{"compound": "V6FeRh", "space_group": "Cmmm", "method": "r2SCAN meta-GGA", "elastic stiffness constant C44 [GPa]": 125, "elastic stiffness constant C55 [GPa]": 59.6, "elastic stiffness constant C66 [GPa]": 55.2}
{"compound": "LaPt", "space_group": "Cmcm", "method": "r2SCAN meta-GGA", "elastic stiffness constant C44 [GPa]": 32.5, "elastic stiffness constant C55 [GPa]": 28.6, "elastic stiffness constant C66 [GPa]": 14.7}
{"compound": "SrAu2Zn3", "space_group": "P6/mmm", "method": "r2SCAN meta-GGA", "elastic stiffness constant C11 [GPa]": 113, "elastic stiffness constant C12 [GPa]": 49.7, "elastic stiffness constant C13 [GPa]": 67.0, "elastic stiffness constant C33 [GPa]": 157, "elastic stiffness constant C44 [GPa]": 28.5}
{"compound": "La4GaAsSe2", "space_group": "P2/m", "method": "r2SCAN+rVV10", "elastic stiffness constant C46 [GPa]": 21.0}
{"compound": "Ba6RhAg", "space_group": "R-3", "method": "r2SCAN meta-GGA", "elastic stiffness constant C15 [GPa]": 2.3}
{"compound": "Pd8Al2S", "space_group": "C2/m", "method": "r2SCAN meta-GGA", "elastic stiffness constant C46 [GPa]": 10.2}
{"compound": "Ba2TiRuO6", "space_group": "Fm-3m", "method": "r2SCAN meta-GGA", "elastic stiffness constant C11 [GPa]": 319, "elastic stiffness constant C12 [GPa]": 116, "elastic stiffness constant C44 [GPa]": 109}
{"compound": "Mg3MnNi2", "space_group": "Fd-3m", "method": "r2SCAN meta-GGA", "elastic stiffness constant C11 [GPa]": 147, "elastic stiffness constant C12 [GPa]": 40.8, "elastic stiffness constant C44 [GPa]": 48.0}
{"compound": "La3MgIr", "space_group": "P-1", "method": "r2SCAN meta-GGA", "elastic stiffness constant C11 [GPa]": 57.3, "elastic stiffness constant C12 [GPa]": 22.6, "elastic stiffness constant C13 [GPa]": 26.8, "elastic stiffness constant C22 [GPa]": 56.3, "elastic stiffness constant C23 [GPa]": 18.0, "elastic stiffness constant C33 [GPa]": 49.8}
{"compound": "Re3S4Br", "space_group": "P21/c", "method": "r2SCAN meta-GGA", "elastic stiffness constant C46 [GPa]": -7.5}
{"compound": "Ta2VC2", "space_group": "C2/m", "method": "r2SCAN meta-GGA", "elastic stiffness constant C44 [GPa]": 109, "elastic stiffness constant C55 [GPa]": 152, "elastic stiffness constant C66 [GPa]": 134, "elastic stiffness constant C15 [GPa]": -3.7, "elastic stiffness constant C25 [GPa]": 10.5, "elastic stiffness constant C35 [GPa]": -9.1}
{"compound": "PdAuIn", "space_group": "I4mm", "method": "r2SCAN meta-GGA", "elastic stiffness constant C11 [GPa]": 129, "elastic stiffness constant C12 [GPa]": 130, "elastic stiffness constant C13 [GPa]": 131, "elastic stiffness constant C33 [GPa]": 172, "elastic stiffness constant C44 [GPa]": 37.2, "elastic stiffness constant C66 [GPa]": 46.0}